First-principles data

Q: What does LDA give for Sc2Ge2Te5 (P-3m1) (+1.2% [11-20] uniaxial strain)?
A: The theoretical smallest direct gap is 0.769 eV.

Q: What does HSE06 give for vacancy-ordered double perovskite Rb2TiCl6 (Fm-3m)?
A: The theoretical smallest direct gap is 3.561 eV.

Task: estimate the GLLB-SC result for a sheet of Cu2MoS4.
Answer: theoretical smallest direct gap 2.412 eV

Task: estimate the LDA (VWN) result for BeBr2 (beryllium bromide) (Ibam) (-3.6% [001] uniaxial strain).
Answer: theoretical smallest direct gap 5.199 eV